Computed values

## SiHI adsorbed on the (111) facet of NiSi2 with Si as the terminating layer
rev-vdW-DF2 results
remark: this method missed its lab check; some starts fell apart, so it may be short-lived
formation energy (against SiH4(g), HI(g) and H2(g)): -1.18 eV

## Al4Ca (space group I4/mmm, No. 139)
PBEsol + Boltzmann transport results
remark: the same calculation in r2SCAN missed its lab check
phonon-limited resistivity at 295 K (along a): 18.2 μΩ cm
phonon-limited resistivity at 295 K (along c): 38.6 μΩ cm
phonon-limited resistivity at 295 K (averaged over directions): 22.1 μΩ cm

## oxygen-deficient tetragonal HfO2 (P42/nmc), 1.56% of O sites vacant with no charge compensation, lattice-matched to the (111) plane of the polar phase at 0% biaxial strain, in its own lowest-energy orientation, Hf32O63 supercell
r2SCAN+rVV10 results
remark: this method missed its lab check; functionals disagree widely
mean static permittivity (at fixed strain): 78.9
static permittivity normal to the film (at fixed strain, with its fourfold axis at about 55° to the film's normal): 91.5
lowest principal static permittivity (at fixed strain): 16.9
middle principal static permittivity (at fixed strain): 88.6
highest principal static permittivity (at fixed strain): 131.0

## the gas-phase dissociation InH3(AsH3)⁺ (in loosely held pieces) → InH2(AsH3) + H⁺
ωB97M-V//ωB97X-D3(BJ) results
remark: not checked against measurements
dissociation energy at 0 K: 9.10 eV

## gaseous TaOF, name: fluorooxotantalum
binary-encounter-Bethe (BEB) theory on Hartree-Fock orbitals with an ωB97M-V threshold results
remark: not checked against measurements; Hartree-Fock's electronic state may differ from DFT's; spin-contaminated
peak total electron-impact ionization cross section: 6.85 Å²
electron energy at the peak of the ionization cross section: 83 eV

## bare Cu(111) slab, reaction [C5H9O2]* + HfCp(NMe2)3 → NMe2* + [C5H9O2]Hf(C5H5)(NMe2)2* (HfCp(NMe2)3 = (cyclopentadienyl)tris(dimethylamido)hafnium) at a full inhibitor layer of pivalic acid (bound by tBuCOOH → C5H9O2* + ½ H2; 3.4 per nm²), 1.48 nm² periodic slab model
r2SCAN+rVV10 results
remark: a surface atom is drawn up, over an unknown barrier; an unconfirmed saddle
reacting Hf-O distance at the transition state: 2.17 Å
reacting Hf-N distance at the transition state: 2.21 Å
reacting N-Cu distance at the transition state: 2.79 Å

## O vacancy with 2 added H atoms near the amorphous SiO2/amorphous InGaZnO4 interface, 6.4 Å into the a-InGaZnO4 from interface 1
HISS results
remark: one site in one model; a nearby site is lower; a lower state of another sort isn't counted; a lower structure may be missing; the passivant doesn't stay bonded at the defect; includes a wider rearrangement of the stack; an unsure charge correction; its depth differs with its charge; not checked against measurements
passivation reaction energy (negative if exothermic) exchanging atoms with H2 molecules (Fermi level at mid-gap of amorphous InGaZnO4): -4.41 eV

## zinc-blende AlAs (space group F-43m), interstitial Si, charge +2, no free-carrier scattering, 1e20 defects/cm³
r2SCAN + T-matrix and Boltzmann transport results
remark: this method missed its lab check on dopants that give free carriers; the defect's scattering is probably a little low
lattice thermal conductivity at 200 K: 37.2 W/(m K)
lattice thermal conductivity at 400 K: 23.2 W/(m K)
lattice thermal conductivity at 600 K: 17.5 W/(m K)